Calculated properties

(100)-oriented InRh2La2 surface (P4/mbm, #127), 3.8 Å film by HSE12 (remark: doubtful) => work function 2.3 eV
MgScNiCu (F-43m), (110) surface, 6.6 Å film by r2SCAN+rVV10 => work function 3.9 eV
Cr3B2 (P4/mbm), (101) surface, 8.9 Å film by DFT (r2SCAN) (remark: doubtful: the cells may be in different spin or electronic states, so their differences needn't come from the stated change) => work function 4.2 eV
VHfS2Se2, isolated sheet by DFT (r2SCAN) => work function 6.0 eV
(010)-oriented WTi2ZrN2 surface (Amm2, #38), 10.4 Å film by DFT-PBEsol => work function 3.6 eV
Mg3YSc3 (P63/m), (0001) surface, 5.2 Å film by hybrid DFT (HSE06) => work function 3.6 eV
(100)-oriented Ni2La2Ca surface (Cmmm, #65), 8.3 Å film by hybrid DFT (HSE06) (remark: doubtful: the cells may differ in a second way, such as a distortion that only some of them made, so their differences needn't come from the stated change) => work function 2.3 eV
TiFeIrGa (F-43m), (110) surface, 6.3 Å film by DFT (r2SCAN) (remark: doubtful) => work function 4.7 eV
SnInTe, Sb_Sn in a sheet, 1 in 8 by DFT-PBEsol => work function 4.1 eV
(001)-oriented Zn2Pd8As surface (Immm, #71), 19.7 Å film by DFT-PBEsol => work function 5.0 eV
(100)-oriented Ru3Nb surface (I4/mmm, #139), 3.8 Å film by HSE03 => work function 4.1 eV
(010)-oriented GaInAuCa surface (Cmc21, #36), 5.3 Å film by DFT (r2SCAN) => work function 3.2 eV
(010)-oriented Al2NiPd6 surface (Fmmm, #69), 10.3 Å film by hybrid DFT (HSE06) => work function 4.7 eV
LaTa2Fe3 (P4/mmm), (110) surface, 4.3 Å film by hybrid DFT (HSE06) => work function 3.4 eV
(100)-oriented Ga3NiBa surface (I4mm, #107), 11.0 Å film by DFT-PBEsol => work function 3.4 eV
zirconium monotelluride (P4/nmm, #129), isolated sheet, 3 layers by rVV10 => work function 3.8 eV